Compound; Space group; Case; Method; Remark; Result
monoclinic potassium hexachlorostannate(IV); P21/c; ε_biax = +1.6% in the (010) plane; DFT-r2SCAN; doubtful; harmonic mean of the directional hole effective masses 2.846 m0
rhombohedral Zn2Cd5SSe6; R3m; -; DFT-PBEsol; -; harmonic mean of the directional hole effective masses 0.197 m0
Li2ZrTeO6; R3; -; DFT (LDA); doubtful; harmonic mean of the directional hole effective masses 2.492 m0
orthorhombic PtTi2Ba4O10; Cmce; under uniaxial strain of +2% in the [010] direction; DFT-PBE; doubtful; harmonic mean of the directional hole effective masses 2.513 m0
K2AuAs; Cmcm; -; GLLB-SC; doubtful; harmonic mean of the directional hole effective masses 2.089 m0
tetragonal ordered Hf0.5Zr0.5SiO4; I-4m2; +1% (110) biaxial strain, out-of-plane dimension fixed; DFT-PBE; -; "harmonic mean of the directional hole effective masses 2.463 m0; avg. in-plane stress (+ = tension) 4.859 GPa"
KO3Br; R3m; -; DFT-r2SCAN; -; harmonic mean of the directional hole effective masses 1.450 m0
monoclinic ordered PbS0.25Se0.5Te0.25; Pm; -; DFT-PBEsol; -; harmonic mean of the directional hole effective masses 0.221 m0
TaNb2VO10; Pm; +2% uniaxial strain along [010]; PBEsol+U; doubtful: the differences between the cells may be largely numerical noise or rounding; harmonic mean of the directional hole effective masses 2.441 m0
monoclinic ZnCd6STe6; Cm; ε_biax = +0.5% in the (100) plane; DFT-PBEsol; -; "harmonic mean of the directional hole effective masses 0.144 m0; energy relative to the unstrained structure 0.264 meV per atom; avg. in-plane stress (+ = tension) 0.376 GPa"
trigonal HfSnSi2O8; P3m1; -; DFT-PBEsol; doubtful; harmonic mean of the directional hole effective masses 2.307 m0
rhombohedral ordered In0.4Ga0.2Al0.4N; R3m; -; rVV10; -; harmonic mean of the directional hole effective masses 0.332 m0